DFT results

Compound	System	Method	Remark	⁷¹Ga quadrupolar coupling constant C_Q [MHz]
amorphous InGaZnO4 (cooled at 270 K/ps)	Ga atom (bonded to 5 O at 1.84 to 2.15 Å) (the higher in coupling of 2 such), defect-free, quenched sample 3	HSE06 on r²SCAN geometries	such values missed their lab check; a learned potential made the glass; the sign means little, as η is near 1	-9.7